Calculations on the (001) surface plane of AgCuAl (P2₁/m, No. 11) (8.2 Å slab) with r2SCAN meta-GGA yield a work function of 4.04 eV. With DFT-LDA, we obtain for the (0001) surface plane of heazlewoodite-type trinickel diselenide (19.0 Å slab) a work function of 5.27 eV. Calculations on a Sn-for-In substitution (SnIn) (site 1 of 7) in a sheet of In₇GaSe₅S₃ (substituted fraction x = 1/14) with r2SCAN meta-GGA (remark: doubtful) yield a work function of 4.47 eV. With HSEsol, we obtain for the (010) surface plane of ZrTiSi₄ (P1̄, No. 2) (10.0 Å slab) a work function of 3.90 eV. With DFT (PBEsol), we obtain for the (010) surface plane of Cr₄N (Fdd2, No. 43) (9.2 Å slab) a work function of 3.83 eV. With r2SCAN meta-GGA, we obtain for the (110) surface plane of MgNb₂Ir₃ (P4/mmm, No. 123) (6.2 Å slab) a work function of 4.39 eV. Calculations on the (10-10) surface of TiCoGe (P63mc) (6.9 Å film) with r2SCAN meta-GGA yield a work function of 4.69 eV. Calculations on the (110) surface plane of MgTaPt₂ (P4/mmm, No. 123) (12.1 Å slab) with HSE06 hybrid DFT yield a work function of 4.48 eV. Calculations on the (110) surface plane of cubic zirconium nitride (9.7 Å slab) with DFT (PBEsol) yield a work function of 2.71 eV. Experiment gives ZrN (Fm-3m) a work function of 3.9 eV. With r²SCAN+rVV10, we obtain for the (110) surface of SrAgO2 (C2/m) (8.6 Å film) a work function of 5.75 eV. With r2SCAN meta-GGA, we obtain for the (110) surface plane of Ta₅WRu₄ (P4/mmm, No. 123) (4.5 Å slab) a work function of 4.48 eV. With DFT (PBEsol), we obtain for the (100) surface plane of Zr₂Sb (I4/mmm, No. 139) (4.1 Å slab) a work function of 3.73 eV.